Computed values

Formula, Symmetry, Case, Method, Result
ZrSnTe4, Cmc21, -, HSE06, theoretical least direct gap 0.70 eV; theoretical band gap with spin-orbit coupling 0.50 eV
Hf2CN, R-3m, -, r²SCAN, volume 12.1 Å³ per atom
Fe6Ga, R-3m, (21-37) surface, r²SCAN, surface energy 2.40 J/m²
Fe9O10, P-1, transition: Curie, HSE06 fit to orders, Curie-Weiss temperature by the fit to orders in HSE06 21 K